Simulation summary

When an O vacancy with added N near the interface of monoclinic HfO$_2$(001) on amorphous SiO$_2$ (d = 1.5 Å from interface 1 into m-HfO$_2$) is calculated with HSE (remark: one site in one model; this method missed its lab check), the isotropic N-14 hyperfine coupling constant of the atom with the largest spin density, charge state +2 is 20.9 MHz.
We ran HSE on an Al vacancy near the interface of a Si$_3$N$_4$ layer on the polar faces of Al$_{0.25}$Ga$_{0.75}$N (d = 5.8 Å from interface 1 on the Al$_{0.25}$Ga$_{0.75}$N side, metal-polar Al$_{0.25}$Ga$_{0.75}$N (0001) contacting Si$_3$N$_4$, 4×N coordination) (remark: one site in one model; this method missed its lab check) and found that its isotropic N-14 hyperfine coupling constant of the atom with the largest spin density, charge state -1 is 16.5 MHz.
We ran HSE on an O vacancy with added NH near the interface of orthorhombic Hf$_{0.5}$Zr$_{0.5}$O$_2$(100) on amorphous SiO$_2$ (at a depth of 0.3 Å in orthorhombic Hf$_{0.5}$Zr$_{0.5}$O$_2$, measured from interface 1) (remark: one site in one model; the passivant doesn't stay bonded at the defect; its depth differs with its charge; this method missed its lab check) and found that its isotropic N-14 hyperfine coupling constant of the atom with the largest spin density, charge state +3 is 30.4 MHz.
When defect complex of N_O and H near the interface of amorphous Al$_2$O$_3$ on amorphous InGaZnO$_4$ (6.6 Å into the a-InGaZnO$_4$ from interface 2) is calculated with HSE (remark: one site in one model; the passivant doesn't stay bonded at the defect; this method missed its lab check), the isotropic N-14 hyperfine coupling constant of the atom with the largest spin density, charge state +4 is 25.1 MHz.
We ran HSE on an O vacancy with 2 N in place of 2 O beside it near the interface of amorphous SiO2 on β-Ga2O3(-201) (1.0 Å into the β-Ga2O3 from interface 1) (remark: one site in one model; this method missed its lab check) and found that its isotropic N-14 hyperfine coupling constant of the atom with the largest spin density, charge state +3 is 31.4 MHz.